GGA-PBEsol run on Cu2SiS3 (Imm2), (100) surface, 10.9 Å film finished: conduction band minimum below the vacuum level = 4.77 eV
r2SCAN meta-GGA run on BaPdS2, thin (110)-oriented layer, thickness t ≈ 11 Å finished: conduction band minimum below the vacuum level = 2.80 eV
DFT-LDA run on triclinic GaSe2 (P-1, no. 2), nanosheet, 4 monolayers finished: conduction band minimum below the vacuum level = 4.49 eV
HISS run on Be2HgZnTe4 (P3m1), (11-20) surface, 10.4 Å film finished: conduction band minimum below the vacuum level = 3.25 eV